Computed values

Pd4Pt5Ga4 intermetallic [I4/m, #87]; r²SCAN; Pd 4d orbital occupancy per atom: 9.3; DOS-weighted average of E − E_F over occupied Pd 4d states: -2.95 eV; Pt 5d orbital occupancy per atom: 9.0; DOS-weighted average of E − E_F over occupied Pt 5d states: -3.45 eV; Ga 4s orbital occupancy per atom: 1.1; DOS-weighted average of E − E_F over occupied Ga 4s states: -7.51 eV
Ca2LaAg2Sn2 [R-3m]; r²SCAN; Sn 5s orbital occupancy per atom: 1.5; DOS-weighted average of E − E_F over occupied Sn 5s states: -7.81 eV; Sn 5p orbital occupancy per atom: 3.8; DOS-weighted average of E − E_F over occupied Sn 5p states: -2.22 eV
RbNpO2(NO3)3 [R-3c, #167]; r²SCAN+U; Rb 4p orbital occupancy per atom: 6.0; occupied Rb 4p band center relative to the valence band maximum: -8.07 eV; Np 6d orbital occupancy per atom: 1.6; occupied Np 6d band center relative to the valence band maximum: -3.81 eV; Np 5f orbital occupancy per atom: 3.7; occupied Np 5f band center relative to the valence band maximum: -1.52 eV
La3Ga2Si2 [C2/m]; r²SCAN; Ga 4p orbital occupancy per atom: 2.1; DOS-weighted average of E − E_F over occupied Ga 4p states: -2.68 eV; Si 3p orbital occupancy per atom: 2.8; DOS-weighted average of E − E_F over occupied Si 3p states: -2.57 eV
ErFe4Ge2 [P42/mnm]; r²SCAN; Er 5d orbital occupancy per atom: 2.4; DOS-weighted average of E − E_F over occupied Er 5d states: -2.53 eV; Fe 3d orbital occupancy per atom: 6.7; DOS-weighted average of E − E_F over occupied Fe 3d states: -2.70 eV; Ge 4s orbital occupancy per atom: 1.4; DOS-weighted average of E − E_F over occupied Ge 4s states: -9.50 eV
La6InGa [P4/mmm]; r²SCAN; In 5p orbital occupancy per atom: 2.1; DOS-weighted average of E − E_F over occupied In 5p states: -1.21 eV; Ga 4s orbital occupancy per atom: 1.2; DOS-weighted average of E − E_F over occupied Ga 4s states: -5.63 eV; Ga 4p orbital occupancy per atom: 2.1; DOS-weighted average of E − E_F over occupied Ga 4p states: -1.18 eV
Li2MnPoO6 [Pnn2, #34]; r²SCAN; Mn 3d orbital occupancy per atom: 4.8; occupied Mn 3d band center relative to the valence band maximum: -2.90 eV; Po 6p orbital occupancy per atom: 1.3; occupied Po 6p band center relative to the valence band maximum: -4.83 eV; O 2p orbital occupancy per atom: 5.0; occupied O 2p band center relative to the valence band maximum: -2.29 eV
Ag5(PO4)Se [P4/nmm]; r²SCAN; Se 4p orbital occupancy per atom: 4.7; occupied Se 4p band center relative to the valence band maximum: -3.27 eV
Ag4Mo5O17 (silver molybdenum oxide) [P-1, #2]; r²SCAN; Ag 4d orbital occupancy per atom: 9.8; occupied Ag 4d band center relative to the valence band maximum: -1.75 eV; Mo 4d orbital occupancy per atom: 3.4; occupied Mo 4d band center relative to the valence band maximum: -5.30 eV; O 2p orbital occupancy per atom: 4.8; occupied O 2p band center relative to the valence band maximum: -3.83 eV
Ca3Ag2Ga4 intermetallic [C2/m, #12]; r²SCAN; Ag 4d orbital occupancy per atom: 9.8; DOS-weighted average of E − E_F over occupied Ag 4d states: -5.07 eV; Ga 4s orbital occupancy per atom: 1.3; DOS-weighted average of E − E_F over occupied Ga 4s states: -6.16 eV; Ga 4p orbital occupancy per atom: 2.7; DOS-weighted average of E − E_F over occupied Ga 4p states: -2.11 eV
LaInGeS4 [P21, #4]; r²SCAN+rVV10; La 5d orbital occupancy per atom: 1.7; La 4f orbital occupancy per atom: 0.2; occupied La 4f band center relative to the valence band maximum: -1.91 eV; In 5s orbital occupancy per atom: 1.9; occupied In 5s band center relative to the valence band maximum: -2.52 eV; In 5p orbital occupancy per atom: 0.9
Zr4Ru7As6 [Im-3m]; r²SCAN; Zr 4d orbital occupancy per atom: 3.0; DOS-weighted average of E − E_F over occupied Zr 4d states: -3.28 eV; Ru 4d orbital occupancy per atom: 7.3; DOS-weighted average of E − E_F over occupied Ru 4d states: -2.75 eV; As 4s orbital occupancy per atom: 1.5; DOS-weighted average of E − E_F over occupied As 4s states: -12.54 eV